DFT results

At the r2SCAN+rVV10 level, GaI4Tl (space group No. 14) shows an upper limit of the phonon spectrum of 231 cm^-1, a frequency of the highest longitudinal optical (LO) mode at the Γ point of 231 cm^-1, a phonon band center of 83 cm^-1, a Debye temperature from the mean phonon frequency of 160 K, a max. phononic bandgap width of 70 cm^-1 and an E_ZPE of 15.5 meV/atom.